crystal  space group  theory  result
IrAgF$_{7}$  Pnma  HSE06  calculated minimum vertical gap between the valence and conduction bands 1.57 eV
CdC$_{5}$ONH$_{5}$Cl$_{2}$  C2/c  HSE06  calculated minimum vertical gap between the valence and conduction bands 4.62 eV; calculated band gap in the presence of spin-orbit coupling 4.57 eV